ordered Si$_{0.5}$Sn$_{0.5}$ [P6$_3$mc] | PET-OMAD-S (machine-learned potential) | energy relative to the P2/c structure: -65.23 meV/atom
FeCo [R$\bar{3}$m] | EAM (force field) | energy relative to the P2/c structure: 34.95 meV/atom
M'-YTaO4 [P2/c], started as Pc | GGA-PBEsol | energy relative to the P2/c structure: -0.01 meV/atom